DFT results

* Al$_4$Au$_2$Rh$_3$ (space group No. 139): r²SCAN shear modulus of elasticity 61 GPa, Young's modulus (Y) 165 GPa
* TcTaSn$_{15}$Zr$_7$O$_{48}$ (space group No. 1): r²SCAN shear modulus of elasticity 96 GPa, Young's modulus (Y) 247 GPa
* Na3Zn4InF12 (space group Pm): r2SCAN+rVV10 shear modulus of elasticity 30 GPa, Young's modulus (Y) 80 GPa
* NaSr2(SO4)(SeO4)(OH) (space group P3121): r²SCAN shear modulus of elasticity 22 GPa, Young's modulus (Y) 58 GPa
* Pt$_2$Ti$_5$B$_8$ (space group No. 47): r²SCAN shear modulus of elasticity 173 GPa, Young's modulus (Y) 421 GPa
* GaKSiSe$_4$ (space group No. 23): r2SCAN+rVV10 shear modulus of elasticity 13 GPa, Young's modulus (Y) 32 GPa
* Mo$_7$CrS$_{14}$ (space group No. 146): r2SCAN+rVV10 shear modulus of elasticity 40 GPa, Young's modulus (Y) 98 GPa
* tapiolite-(Mn) (manganese tantalate): r2SCAN+U shear modulus of elasticity 89 GPa, Young's modulus (Y) 231 GPa
* Ba5W4O15 (space group R-3m): r2SCAN+rVV10 shear modulus of elasticity 44 GPa, Young's modulus (Y) 116 GPa
* Mo$_8$Pb$_7$KO$_{32}$ (space group No. 81): r²SCAN shear modulus of elasticity 26 GPa, Young's modulus (Y) 68 GPa
* Pd2AuPb (space group P4/mmm): r²SCAN shear modulus of elasticity 20 GPa, Young's modulus (Y) 57 GPa
* ordered AcAs$_{0.5}$P$_{0.5}$ (space group No. 194): r2SCAN+rVV10 shear modulus of elasticity 38 GPa, Young's modulus (Y) 96 GPa